Calculated properties

At the r2SCAN level, the (112̄0) face of rhombohedral Ba₂AuN in R3m, #160 (7.9 Å thick film) shows a surface energy of 0.36 J/m².
At the PBEsol level, a (0001) thin film of Ag₃Sn (thickness of about 7 Å, with substitution of the outermost Sn by In) (remark: doubtful) shows a density of states within about 0.2 eV of the Fermi level of 0.525 states/eV per atom.